1T-tin diselenide, hydrogen interstitial defect (H_i), optimal growth conditions for forming the defect; r2SCAN+rVV10 with HSE06 band edges; formation energy ΔEf with the Fermi level at the center of the bandgap: 0.82 eV
rhombohedral RbZn2(BO3)Cl2 (space group R32, no. 155), zinc vacancy (V_Zn), optimal growth conditions for forming the defect; r2SCAN with HSE06 band edges; formation energy ΔEf with the Fermi level at the center of the bandgap: 2.71 eV